{"formula": "orthorhombic FePtCu", "sg": "Imm2", "case": "neutral Fe_Cu defect, 27-atom supercell", "xc": "r2SCAN", "mean outward displacement of first-shell atoms from the defect site [Å]": -0.006, "maximum host-atom displacement [Å]": 0.055}
{"formula": "HfSnS2Te2", "sg": "Imma", "case": "neutral S-on-Sn antisite, 24-atom cell", "xc": "PBEsol", "mean outward displacement of first-shell atoms from the defect site [Å]": -0.099, "maximum host-atom displacement [Å]": 0.398}
{"formula": "orthorhombic La5Ru2Au", "sg": "Fmmm", "case": "neutral Au_Ru defect, 32-atom supercell", "xc": "r2SCAN", "mean outward displacement of first-shell atoms from the defect site [Å]": 0.120, "maximum host-atom displacement [Å]": 0.201}
{"formula": "cubic K2SCl6", "sg": "Fm-3m", "case": "neutral Vac_Cl defect, 36-atom supercell", "xc": "r2SCAN", "mean outward displacement of first-shell atoms from the defect site [Å]": -0.229, "maximum host-atom displacement [Å]": 0.231}